Simulation summary

crystal & space group & method & remark & energy of mixing ΔE_mix (reference states: LiCl and LiF, both in space group Fm-3m) [meV per atom] \\
\hline
cubic Li4Cl3F & Pm-3m, #221 & PET-OMAD-S (machine-learned potential) & doubtful: the cell and its end members may not have kept one structure & 108.6 \\